Simulation summary

Formula & Symmetry & System & Theory & Result \\
\hline
orthorhombic MgPb$_{4}$S$_{4}$Se(100) & No. 44 & 4.1 Å thin film & DFT (PBEsol) & CBM depth below vacuum 3.00 eV \\
orthorhombic TaW$_{2}$B$_{4}$(010) & No. 71 & 8.0 Å thin film & r2SCAN meta-GGA & surface energy 3.48 J m⁻² \\